## Mn2TiO6 in P-31m
r2SCAN+U, quasi-harmonic to first order results
α_V/3 (300 K, r2SCAN+U): 6.1 ppm/°C
mean linear thermal expansion coefficient from 300 to 1000 K calculated with r2SCAN+U: 7.8 ppm/°C
average Grüneisen parameter at 300 K (r2SCAN+U): 1.40
αK_T at 300 K from r²SCAN+U: 4.31 MPa/K

## LiCuO2 in I4_1/amd
r2SCAN+U+rVV10, quasi-harmonic to first order results
α_V/3 (300 K, r2SCAN+U): 15.2 ppm/°C
mean linear thermal expansion coefficient from 300 to 1000 K calculated with r2SCAN+U: 17.8 ppm/°C
average Grüneisen parameter at 300 K (r2SCAN+U): 1.60
αK_T at 300 K from r²SCAN+U: 6.08 MPa/K

## Er2Mo2O7 in I4_1/a
r2SCAN+U, quasi-harmonic to first order results
α_V/3 (300 K, r2SCAN+U): 10.0 ppm/°C
mean linear thermal expansion coefficient from 300 to 1000 K calculated with r2SCAN+U: 11.1 ppm/°C
average Grüneisen parameter at 300 K (r2SCAN+U): 2.22
αK_T at 300 K from r²SCAN+U: 5.91 MPa/K

## BaSrTh2V4O12 in Pm
r2SCAN+U, quasi-harmonic to first order results
α_V/3 (300 K, r2SCAN+U): 6.8 ppm/°C
mean linear thermal expansion coefficient from 300 to 1000 K calculated with r2SCAN+U: 8.1 ppm/°C
average Grüneisen parameter at 300 K (r2SCAN+U): 1.24
αK_T at 300 K from r²SCAN+U: 3.33 MPa/K

## MgMnF4 in Cmmm
r2SCAN+U, quasi-harmonic to first order results
α_V/3 (300 K, r2SCAN+U): 7.5 ppm/°C
mean linear thermal expansion coefficient from 300 to 1000 K calculated with r2SCAN+U: 9.3 ppm/°C
average Grüneisen parameter at 300 K (r2SCAN+U): 0.74
αK_T at 300 K from r²SCAN+U: 2.15 MPa/K
axial thermal expansivity α_a at 300 K using r2SCAN with a Hubbard U correction: 7.5 ppm/°C
axial thermal expansivity α_b (r²SCAN+U, T = 300 K): 0.7 ppm/°C